Within DFT-r2SCAN, H interstitial in amorphous In-Ga-Zn-O (In:Ga:Zn = 5:1:6) (-1 charge state, H–Zn and H–In bond lengths 1.56 and 2.03 Å, shortest H···O distance 2.35 Å) (remark: a learned potential made the glass; this method's wavenumbers just missed their lab check) is found to have a top harmonic frequency among the H vibrations of 1815 1/cm and a Bader net charge on hydrogen of -0.41 e.
V_O containing one H in amorphous In_1Ga_4Zn_1O_x (+1 charge state, H–Ga and H–In bond lengths 1.75 and 1.95 Å, shortest H···O distance 2.61 Å) was studied in DFT-r2SCAN (remark: a learned potential made the glass; this method's wavenumbers just missed their lab check), where its top harmonic frequency among the H vibrations equals 1417 1/cm and its Bader net charge on hydrogen equals -0.47 e.
Within DFT-r2SCAN, H interstitial in amorphous In-Zn-O (In:Zn = 2:1) (two H–Zn bonds (1.56 Å, 2.08 Å), first O neighbour of H at 2.48 Å, defect in the -1 charge state) (remark: a learned potential made the glass; this method's wavenumbers just missed their lab check) is found to have a top harmonic frequency among the H vibrations of 1757 1/cm and a Bader net charge on hydrogen of -0.41 e.
V_O containing one H in amorphous In_2Ga_1Zn_3O_x (-1 charge state, H–In and H–Zn bond lengths 1.79 and 1.84 Å, shortest H···O distance 2.52 Å) was studied in DFT-r2SCAN (remark: a learned potential made the glass; this method's wavenumbers just missed their lab check), where its top harmonic frequency among the H vibrations equals 1635 1/cm and its Bader net charge on hydrogen equals -0.45 e.
an O vacancy occupied by a single H atom in a-InGaZnO4 (+1 charge state, H–Ga and H–Zn bond lengths 1.63 and 1.85 Å, shortest H···O distance 2.71 Å) was studied in DFT-r2SCAN (remark: a learned potential made the glass; this method's wavenumbers just missed their lab check), where its top harmonic frequency among the H vibrations equals 1588 1/cm and its Bader net charge on hydrogen equals -0.44 e.
H interstitial in amorphous Ga-Zn-O (Ga:Zn = 1:2) (-1 charge state, H–Zn and H–Ga bond lengths 1.66 and 1.72 Å, shortest H···O distance 2.53 Å) was studied in DFT-r2SCAN (remark: a learned potential made the glass; this method's wavenumbers just missed their lab check), where its top harmonic frequency among the H vibrations equals 1699 1/cm and its Bader net charge on hydrogen equals -0.47 e.
Within DFT-r2SCAN, V_O containing one H in amorphous In_1Ga_2Zn_1O_x (two H–Zn bonds (1.69 Å, 1.71 Å), first O neighbour of H at 2.89 Å, defect in the -1 charge state) (remark: a learned potential made the glass; this method's wavenumbers just missed their lab check) is found to have a top harmonic frequency among the H vibrations of 1460 1/cm and a Bader net charge on hydrogen of -0.46 e.
Within DFT-r2SCAN, interstitial H in amorphous Ga2O3 (charge -1, with H bonded to Ga at 1.54 Å, and 2.32 Å from the nearest O) (remark: a learned potential made the glass; this method's wavenumbers just missed their lab check) is found to have a top harmonic frequency among the H vibrations of 2039 1/cm and a Bader net charge on hydrogen of -0.36 e.
Within DFT-r2SCAN, a single H trapped at an O vacancy in amorphous Ga–Zn–O with an Ga:Zn cation ratio of 1:5 (two H–Zn bonds (1.67 Å, 1.75 Å), first O neighbour of H at 2.67 Å, defect in the +1 charge state) (remark: a learned potential made the glass; this method's wavenumbers just missed their lab check) is found to have a top harmonic frequency among the H vibrations of 1370 1/cm and a Bader net charge on hydrogen of -0.44 e.
an O vacancy holding one H in amorphous In-Ga oxide (In:Ga = 1:2) (charge -1, with H bonded to Ga at 1.55 Å, and 2.43 Å from the nearest O) was studied in DFT-r2SCAN (remark: a learned potential made the glass; this method's wavenumbers just missed their lab check), where its top harmonic frequency among the H vibrations equals 1951 1/cm and its Bader net charge on hydrogen equals -0.43 e.
an O vacancy holding one H in amorphous In-Ga oxide (In:Ga = 3:1) (charge +1, with H bonded to Ga at 1.69 Å, In at 2.30 Å, In at 2.32 Å, and 2.66 Å from the nearest O) was studied in DFT-r2SCAN (remark: a learned potential made the glass; this method's wavenumbers just missed their lab check), where its top harmonic frequency among the H vibrations equals 1472 1/cm and its Bader net charge on hydrogen equals -0.52 e.
Within DFT-r2SCAN, V_O containing one H in amorphous In_1Ga_3Zn_2O_x (-1 charge state, H–Zn and H–Ga bond lengths 1.57 and 1.94 Å, shortest H···O distance 2.48 Å) (remark: a learned potential made the glass; this method's wavenumbers just missed their lab check) is found to have a top harmonic frequency among the H vibrations of 1725 1/cm and a Bader net charge on hydrogen of -0.44 e.
an O vacancy holding one H in amorphous In-Ga-Zn oxide (In:Ga:Zn = 2:1:1) (charge +1, with H bonded to In at 1.92 Å, Zn at 1.92 Å, and 2.45 Å from the nearest O) was studied in DFT-r2SCAN (remark: a learned potential made the glass; this method's wavenumbers just missed their lab check), where its top harmonic frequency among the H vibrations equals 1333 1/cm and its Bader net charge on hydrogen equals -0.50 e.
Within DFT-r2SCAN, V_O containing one H in amorphous In_4Ga_2Zn_3O_x (two H–Ga bonds (1.64 Å, 1.98 Å), first O neighbour of H at 2.37 Å, defect in the +1 charge state) (remark: a learned potential made the glass; this method's wavenumbers just missed their lab check) is found to have a top harmonic frequency among the H vibrations of 1663 1/cm and a Bader net charge on hydrogen of -0.48 e.
Within DFT-r2SCAN, an O vacancy holding one H in amorphous In-Hf oxide (In:Hf = 5:1) (charge +1, with H bonded to In at 2.03 Å, In at 2.13 Å, In at 2.16 Å, and 2.51 Å from the nearest O) (remark: a learned potential made the glass; this method's wavenumbers just missed their lab check) is found to have a top harmonic frequency among the H vibrations of 1117 1/cm and a Bader net charge on hydrogen of -0.49 e.
Within DFT-r2SCAN, a single H trapped at an O vacancy in amorphous In–Ga–O with an In:Ga cation ratio of 1:1 (two H–Ga bonds (1.56 Å, 2.08 Å), first O neighbour of H at 2.39 Å, defect in the +1 charge state) (remark: a learned potential made the glass; this method's wavenumbers just missed their lab check) is found to have a top harmonic frequency among the H vibrations of 1930 1/cm and a Bader net charge on hydrogen of -0.43 e.
V_O containing one H in amorphous In_3Ga_2Zn_1O_x (+1 charge state, H–Ga and H–Zn bond lengths 1.60 and 1.62 Å, shortest H···O distance 2.53 Å) was studied in DFT-r2SCAN (remark: a learned potential made the glass; this method's wavenumbers just missed their lab check), where its top harmonic frequency among the H vibrations equals 1971 1/cm and its Bader net charge on hydrogen equals -0.42 e.
Within DFT-r2SCAN, V_O containing one H in amorphous In_2Ga_1Zn_2O_x (two H–Zn bonds (1.57 Å, 1.74 Å), first O neighbour of H at 2.23 Å, defect in the -1 charge state) (remark: a learned potential made the glass; this method's wavenumbers just missed their lab check) is found to have a top harmonic frequency among the H vibrations of 1865 1/cm and a Bader net charge on hydrogen of -0.45 e.
a single H trapped at an O vacancy in amorphous In–Zn–O with an In:Zn cation ratio of 5:1 (two H–In bonds (1.89 Å, 2.12 Å), first O neighbour of H at 2.73 Å, defect in the +1 charge state) was studied in DFT-r2SCAN (remark: a learned potential made the glass; this method's wavenumbers just missed their lab check), where its top harmonic frequency among the H vibrations equals 1258 1/cm and its Bader net charge on hydrogen equals -0.47 e.
Within DFT-r2SCAN, a single H trapped at an O vacancy in amorphous Ga–Zn–O with an Ga:Zn cation ratio of 1:1 (q = +1, d(H–Ga) = 1.54 Å, d_min(H···O) = 2.76 Å) (remark: a learned potential made the glass; this method's wavenumbers just missed their lab check) is found to have a top harmonic frequency among the H vibrations of 1981 1/cm and a Bader net charge on hydrogen of -0.36 e.
Within DFT-r2SCAN, interstitial H in amorphous In-Ga-Zn oxide (In:Ga:Zn = 2:3:1) (charge -1, with H bonded to Ga at 1.67 Å, Zn at 1.69 Å, and 2.55 Å from the nearest O) (remark: a learned potential made the glass; this method's wavenumbers just missed their lab check) is found to have a top harmonic frequency among the H vibrations of 1731 1/cm and a Bader net charge on hydrogen of -0.46 e.
Within DFT-r2SCAN, V_O containing one H in amorphous In_3Ga_1Zn_2O_x (+1 charge state, H–Zn and H–In bond lengths 1.80 and 1.90 Å, shortest H···O distance 2.68 Å) (remark: a learned potential made the glass; this method's wavenumbers just missed their lab check) is found to have a top harmonic frequency among the H vibrations of 1409 1/cm and a Bader net charge on hydrogen of -0.45 e.
Within DFT-r2SCAN, a single H trapped at an O vacancy in amorphous Sn–Zn–O with an Sn:Zn cation ratio of 1:2 (two H–Sn bonds (1.86 Å, 2.11 Å), first O neighbour of H at 2.57 Å, defect in the +1 charge state) (remark: a learned potential made the glass; this method's wavenumbers just missed their lab check) is found to have a top harmonic frequency among the H vibrations of 1404 1/cm and a Bader net charge on hydrogen of -0.46 e.
interstitial H in amorphous In-Zn oxide (In:Zn = 1:1) (charge -1, with H bonded to Zn at 1.68 Å, In at 1.79 Å, and 2.44 Å from the nearest O) was studied in DFT-r2SCAN (remark: a learned potential made the glass; this method's wavenumbers just missed their lab check), where its top harmonic frequency among the H vibrations equals 1893 1/cm and its Bader net charge on hydrogen equals -0.43 e.
H interstitial in amorphous In-Ga-Zn-O (In:Ga:Zn = 10:1:1) (-1 charge state, H–Zn and H–In bond lengths 1.64 and 1.91 Å, shortest H···O distance 2.52 Å) was studied in DFT-r2SCAN (remark: a learned potential made the glass; this method's wavenumbers just missed their lab check), where its top harmonic frequency among the H vibrations equals 1698 1/cm and its Bader net charge on hydrogen equals -0.44 e.
Within DFT-r2SCAN, H interstitial in amorphous In-Ga-Zn-O (In:Ga:Zn = 4:1:1) (two H–In bonds (1.88 Å, 1.99 Å), first O neighbour of H at 2.69 Å, defect in the -1 charge state) (remark: a learned potential made the glass; this method's wavenumbers just missed their lab check) is found to have a top harmonic frequency among the H vibrations of 1404 1/cm and a Bader net charge on hydrogen of -0.44 e.
Within DFT-r2SCAN, an O vacancy holding one H in amorphous Ga-Zn oxide (Ga:Zn = 5:1) (charge -1, with H bonded to Ga at 1.55 Å, Zn at 2.23 Å, and 2.40 Å from the nearest O) (remark: a learned potential made the glass; this method's wavenumbers just missed their lab check) is found to have a top harmonic frequency among the H vibrations of 1935 1/cm and a Bader net charge on hydrogen of -0.41 e.
Within DFT-r2SCAN, a single H trapped at an O vacancy in amorphous In–Zn–O with an In:Zn cation ratio of 1:3 (net charge -1, bond lengths: H-Zn 1.62/1.87 Å, H-In 2.32 Å, closest H-O contact: 2.47 Å) (remark: a learned potential made the glass; this method's wavenumbers just missed their lab check) is found to have a top harmonic frequency among the H vibrations of 1643 1/cm and a Bader net charge on hydrogen of -0.49 e.
Within DFT-r2SCAN, H interstitial in amorphous In-Ga-O (In:Ga = 2:1) (two H–In bonds (1.96 Å, 2.00 Å), first O neighbour of H at 2.65 Å, defect in the -1 charge state) (remark: a learned potential made the glass; this method's wavenumbers just missed their lab check) is found to have a top harmonic frequency among the H vibrations of 1202 1/cm and a Bader net charge on hydrogen of -0.49 e.
a single H trapped at an O vacancy in amorphous In–Zn–O with an In:Zn cation ratio of 1:5 (two H–Zn bonds (1.67 Å, 1.70 Å), first O neighbour of H at 2.59 Å, defect in the -1 charge state) was studied in DFT-r2SCAN (remark: a learned potential made the glass; this method's wavenumbers just missed their lab check), where its top harmonic frequency among the H vibrations equals 1680 1/cm and its Bader net charge on hydrogen equals -0.46 e.
a single H trapped at an O vacancy in amorphous In–Zn–O with an In:Zn cation ratio of 1:2 (two H–Zn bonds (1.72 Å, 1.87 Å), first O neighbour of H at 2.65 Å, defect in the -1 charge state) was studied in DFT-r2SCAN (remark: a learned potential made the glass; this method's wavenumbers just missed their lab check), where its top harmonic frequency among the H vibrations equals 1272 1/cm and its Bader net charge on hydrogen equals -0.46 e.
Within DFT-r2SCAN, a single H trapped at an O vacancy in amorphous Ga–Zn–O with an Ga:Zn cation ratio of 2:1 (two H–Ga bonds (1.56 Å, 2.05 Å), first O neighbour of H at 2.45 Å, defect in the -1 charge state) (remark: a learned potential made the glass; this method's wavenumbers just missed their lab check) is found to have a top harmonic frequency among the H vibrations of 1916 1/cm and a Bader net charge on hydrogen of -0.44 e.